According to r²SCAN+rVV10, tricarbonyl(trimethylenemethane)ruthenium adsorbed on a full inhibitor layer of pivalic acid (bound by tBuCOOH → C5H9O2* + ½ H2; 3.8 per nm²) on bare Ru(0001) (1.57 nm² cell) has a d(O_mol···H_inh), shortest of 2.54 Å, an elevation of the precursor's Ru above the highest non-hydrogen atom of the undisturbed layer of 2.3 Å and a sum of the Bader net atomic charges over the adsorbed molecule of -0.02 e.

According to r²SCAN+rVV10, bis(acetylacetonato)dioxomolybdenum adsorbed on a full inhibitor layer of aniline (bound by aniline → C6H6N* + ½ H2; 2.6 per nm²) on Mo (110), bare (1.54 nm² periodic slab model) has a d(O_mol···H_inh), shortest of 2.05 Å, an elevation of the precursor's Mo above the highest non-hydrogen atom of the undisturbed layer of 3.0 Å and a sum of the Bader net atomic charges over the adsorbed molecule of -0.35 e.

According to r²SCAN+rVV10, tricarbonyl(trimethylenemethane)ruthenium adsorbed on a full inhibitor layer of 1,3-dimethylimidazol-2-ylidene (bound by IMe → C5H7N2* + ½ H2; 3.4 per nm²), less one molecule per cell, on Cu (111), bare (1.48 nm² periodic slab model) has a d(O_mol···H_inh), shortest of 2.48 Å, an elevation of the precursor's Ru above the highest non-hydrogen atom of the undisturbed layer of 1.5 Å and a sum of the Bader net atomic charges over the adsorbed molecule of -0.04 e.

According to r²SCAN+rVV10, RuO4 adsorbed on a full inhibitor layer of 2,2,6,6-tetramethyl-3,5-heptanedione (enol) (bound by Hthd + NH2* → C11H19O2* + NH3; 1.7 per nm²) on amorphous Si3N4 with 4.3 NH2 and 4.3 NH per nm² (1.16 nm² cell) (remark: its electronic state is in doubt; one patch of a glass that a learned potential made; the slab has a lower form) has a d(O_mol···H_inh), shortest of 2.48 Å, an elevation of the precursor's Ru above the highest non-hydrogen atom of the undisturbed layer of 0.9 Å and a sum of the Bader net atomic charges over the adsorbed molecule of -0.27 e.

According to r²SCAN+rVV10, Mo(CO)6 adsorbed on a full inhibitor layer of methanesulfonic acid (bound by MeSO3H + OH* → CH3SO3* + H2O; 3.6 per nm²) on amorphous Al₂O₃ with 7.2 OH per 100 Å² of surface (1.11 nm² periodic slab model) (remark: one patch of a glass that a learned potential made; the slab has a lower form) has a d(O_mol···H_inh), shortest of 2.32 Å, an elevation of the precursor's Mo above the highest non-hydrogen atom of the undisturbed layer of 1.2 Å and a sum of the Bader net atomic charges over the adsorbed molecule of -0.01 e.

According to r²SCAN+rVV10, Mo(CO)6 adsorbed on a full inhibitor layer of butanoic acid (bound by nPrCOOH + OH* → C4H7O2* + H2O; 3.4 per nm²) on amorphous SiO₂ with 4.1 OH per 100 Å² of surface (1.45 nm² periodic slab model) (remark: one patch of a glass that a learned potential made; the slab has a lower form) has a d(O_mol···H_inh), shortest of 2.60 Å, an elevation of the precursor's Mo above the highest non-hydrogen atom of the undisturbed layer of -0.3 Å and a sum of the Bader net atomic charges over the adsorbed molecule of -0.02 e.

According to r²SCAN+rVV10, tricarbonyl(trimethylenemethane)ruthenium adsorbed on a full inhibitor layer of butylphosphonic acid (bound by BuPO3H2 + OH* → PC4H10O3* + H2O; 4.5 per nm²), less one molecule per cell, on hydroxylated (1̄11) surface of monoclinic ZrO₂, with 4.5 bridging OH groups per nm² (1.33 nm² periodic slab model) (remark: the reference layer relaxed to a lower form) has a d(O_mol···H_inh), shortest of 2.69 Å, an elevation of the precursor's Ru above the highest non-hydrogen atom of the undisturbed layer of 0.1 Å and a sum of the Bader net atomic charges over the adsorbed molecule of -0.02 e.

According to r²SCAN+rVV10, Mo(CO)6 adsorbed on a full inhibitor layer of trimethylamine (bound by NMe3 → C3H8N* + ½ H2; 3.4 per nm²) on W (110), bare (1.48 nm² periodic slab model) has a d(O_mol···H_inh), shortest of 2.61 Å, an elevation of the precursor's Mo above the highest non-hydrogen atom of the undisturbed layer of 3.5 Å and a sum of the Bader net atomic charges over the adsorbed molecule of -0.21 e.